First-principles data

| crystal | case | theory | remark | result |
|---|---|---|---|---|
| an O vacancy with added 2 Cl near the interface of amorphous Al2O3 on amorphous InGaZnO4 | 0.2 Å into the amorphous InGaZnO4 from interface 1 | r2SCAN | one site in one model; not checked against measurements | Eb relative to 2 free Cl atoms (positive if bound), at fixed charge q = +1 3.81 eV; Eb relative to 2 free Cl atoms (positive if bound), at fixed charge q = 0 4.83 eV |
| an O vacancy with added 2 Cl near the interface of amorphous HfO2 on amorphous In2O3 | 0.6 Å into the amorphous In2O3 from interface 1 | r2SCAN | one site in one model; a lower structure may be missing; not checked against measurements | Eb relative to 2 free Cl atoms (positive if bound), at fixed charge q = +2 2.12 eV; binding energy of 2 Cl relative to free atoms (positive = bound), with the Fermi level at the valence band maximum of amorphous In2O3 2.12 eV |
| V_O–2Cl complex near the interface of a-SiO2 on a-InGaZnO4 | 0.8 Å from interface 1 on the amorphous InGaZnO4 side | HISS | one site in one model; a lower structure may be missing; includes a wider rearrangement of the stack; not checked against measurements | binding energy of 2 Cl relative to free atoms (positive = bound), with the Fermi level at midgap of amorphous InGaZnO4 1.84 eV; Eb relative to 2 free Cl atoms (positive if bound), EF at the CBM of a-InGaZnO4 5.39 eV |